crystal & symmetry & system & functional & remark & formation energy per atom [eV/atom] \\
\hline
MgBeSnPbP$_4$ & Aem2, no. 39 & - & SCAN & doubtful: it includes the strain energy of another functional's geometry & -0.2 \\
Ca$_2$In & P-62m, no. 189 & - & HSE06 & doubtful: it includes the strain energy of another functional's geometry & -0.4 \\
HfGeO4 & I41/amd & - & HSE06 & - & -2.7 \\
L12 CrPd3 & Pm-3m & - & HSE06 & doubtful: it includes the strain energy of another functional's geometry & -0.2 \\
CaV$_4$O$_{10}$ & Pmm2, no. 25 & FM state & r2SCAN & - & -2.7 \\
monoclinic NbS$_2$SeSnTe & Cm & - & r2SCAN & doubtful: it includes the strain energy of another functional's geometry & -0.6 \\
tetragonal ZnLi$_2$GeS$_4$ & No. 121 & - & PBEsol & - & -0.9 \\
IrNi$_3$Cu$_6$Al$_2$ & P3m1, no. 156 & - & PET-OMat-S (machine-learned potential) & - & -0.1 \\
CrNi$_2$Te$_4$ & C2/m, no. 12 & - & PBEsol & - & -0.2 \\
KNa$_2$Au$_3$AsP & Cm, no. 8 & Cm site ordering & r2SCAN & doubtful: it includes the strain energy of another functional's geometry & -0.5 \\
Nb$_2$TiO$_6$ & C2/c, no. 15 & - & PBEsol & - & -2.8 \\
CoPt$_6$Sn & P4/mmm, no. 123 & - & HSE06 & doubtful: it includes the strain energy of another functional's geometry & -0.5 \\